r2SCAN run on AgPdCl2F4 [P-1, No. 2] finished: elastic modulus c24 = -3.2 GPa, elastic modulus c25 = -7.3 GPa, elastic modulus c26 = 1.0 GPa, elastic modulus c34 = -15.1 GPa, elastic modulus c35 = -2.9 GPa, elastic modulus c36 = -2.1 GPa
r2SCAN run on Mn2TiSe4 [Cm, No. 8] finished: elastic modulus c46 = 1.2 GPa
r2SCAN run on Y8Sn5Sb [I-4, No. 82] finished: elastic modulus c11 = 128 GPa, elastic modulus c12 = 34.8 GPa, elastic modulus c13 = 32.2 GPa, elastic modulus c33 = 127 GPa, elastic modulus c44 = 29.7 GPa, elastic modulus c66 = 31.3 GPa
r2SCAN run on CoNi2Ir [I-4m2] finished: elastic modulus c11 = 329 GPa, elastic modulus c12 = 168 GPa, elastic modulus c13 = 206 GPa, elastic modulus c33 = 341 GPa, elastic modulus c44 = 154 GPa, elastic modulus c66 = 137 GPa
r2SCAN run on LaY3O6 [C2] finished: elastic modulus c44 = 64.3 GPa, elastic modulus c55 = 47.8 GPa, elastic modulus c66 = 65.3 GPa, elastic modulus c15 = 1.6 GPa, elastic modulus c25 = 0.9 GPa, elastic modulus c35 = 1.4 GPa
r2SCAN+rVV10 run on Ba4SnI4 [C2/m, No. 12] finished: elastic modulus c46 = -1.7 GPa
r2SCAN+rVV10 run on C35H24N2O14Rh2 [P-1] finished: elastic modulus c44 = 4.4 GPa, elastic modulus c55 = 4.0 GPa, elastic modulus c66 = 5.4 GPa, elastic modulus c14 = -1.3 GPa, elastic modulus c15 = -0.2 GPa, elastic modulus c16 = -0.9 GPa
r2SCAN run on Ca2GaRhO6 [P21/c, No. 14] finished: elastic modulus c11 = 264 GPa, elastic modulus c12 = 135 GPa, elastic modulus c13 = 129 GPa, elastic modulus c22 = 269 GPa, elastic modulus c23 = 123 GPa, elastic modulus c33 = 284 GPa
r2SCAN+rVV10 run on C20H20Cl2MnN4O2 [P-1, No. 2] finished: elastic modulus c24 = 3.5 GPa, elastic modulus c25 = 3.0 GPa, elastic modulus c26 = -1.0 GPa, elastic modulus c34 = 4.9 GPa, elastic modulus c35 = 4.8 GPa, elastic modulus c36 = 0.0 GPa
r2SCAN run on Sr2MgCu3As4 [P-4m2, No. 115] finished: elastic modulus c11 = 120 GPa, elastic modulus c12 = 55.2 GPa, elastic modulus c13 = 45.3 GPa, elastic modulus c33 = 127 GPa, elastic modulus c44 = 49.0 GPa, elastic modulus c66 = 28.8 GPa
r2SCAN run on ZrFeCoGe2 [I-4m2, No. 119] finished: elastic modulus c11 = 220 GPa, elastic modulus c12 = 111 GPa, elastic modulus c13 = 107 GPa, elastic modulus c33 = 230 GPa, elastic modulus c44 = 43.0 GPa, elastic modulus c66 = 84.4 GPa
r2SCAN run on TaP2O7 [P21] finished: elastic modulus c11 = 161 GPa, elastic modulus c12 = 69.8 GPa, elastic modulus c13 = 54.4 GPa, elastic modulus c22 = 112 GPa, elastic modulus c23 = 72.9 GPa, elastic modulus c33 = 81.7 GPa
r2SCAN run on Sc6Ru5Sn [Immm, No. 71] finished: elastic modulus c11 = 218 GPa, elastic modulus c12 = 92.7 GPa, elastic modulus c13 = 104 GPa, elastic modulus c22 = 221 GPa, elastic modulus c23 = 97.4 GPa, elastic modulus c33 = 222 GPa
r2SCAN+rVV10 run on Ta2NiTe6 [C2/m, No. 12] finished: elastic modulus c11 = 37.5 GPa, elastic modulus c12 = 12.7 GPa, elastic modulus c13 = 16.4 GPa, elastic modulus c22 = 98.6 GPa, elastic modulus c23 = 18.1 GPa, elastic modulus c33 = 96.9 GPa
r2SCAN run on Y3IrAl3GeSi [P-6] finished: elastic modulus c11 = 176 GPa, elastic modulus c12 = 53.8 GPa, elastic modulus c13 = 67.5 GPa, elastic modulus c33 = 218 GPa, elastic modulus c44 = 104 GPa
r2SCAN run on ZnMoO4 [P21/c, No. 14] finished: elastic modulus c44 = 26.6 GPa, elastic modulus c55 = 30.8 GPa, elastic modulus c66 = 21.2 GPa, elastic modulus c15 = -11.0 GPa, elastic modulus c25 = -4.0 GPa, elastic modulus c35 = -15.8 GPa